Computed values

MACE-MPA-0 (machine-learned potential) run on Ti6Ga2C (space group P-62m) finished: bulk modulus = 123 GPa